Crystal  Symmetry  Theory  Density [g/cm^3]  Cohesion energy [eV/atom]
Mg2Al4ZrSiN8  P1  r²SCAN  3.56  5.63